Calculated properties

| Compound | Space group | Case | Functional | Remark | Result |
|---|---|---|---|---|---|
| intermetallic Hf2MnFeRu4 | I4/mmm | - | PBEsol | - | mean atomic volume 14.7 Å³/atom |
| cadmium mercury zinc sulfide (CdHg3Zn2S6) | P3m1 | - | r2SCAN | - | unit-cell edge length a 4.037 Å; length of lattice vector c 20.10 Å; mass density 6.071 g/cm3; mean nearest-neighbour distance 2.440 Å |
| intermetallic HfMnCuRh | F-43m | - | PBEsol | - | formation enthalpy -0.20 eV per atom |
| ordered In0.8Ga0.2As0.8Sb0.2 | R3m | same cell size and shape as In4GaP4Sb | PBEsol | without LO-TO splitting | maximum zone-center phonon frequency (no LO-TO splitting) 267 cm^-1 |
| ordered Mg0.5Cd0.25Zn0.25Te | Cm | under uniaxial strain of -0.75% in the [010] direction | PBEsol | without LO-TO splitting | maximum zone-center phonon frequency (no LO-TO splitting) 265 cm^-1 |
| copper zinc arsenide (CuZnAs) | P6_3mc | biaxially strained by +1.6% in the (11-20) plane | PBEsol | - | mean atomic volume 17.8 Å³/atom |
| Al2B4As3Sb3 | P3m1 | - | r2SCAN | doubtful: two programs disagree under PBEsol | length of lattice vector c 18.66 Å |
| Hf3C2N | P-3m1 | +5.4% shear strain between [0001] and [1-100] | LDA (VWN) | - | calculated energy band gap 0.00 eV |